Within r²SCAN, WMoN2 in Pmc2_1, No. 26 ((100) plane strained biaxially by +3%) is found to have a volume per atom of 10.6 Å³/atom.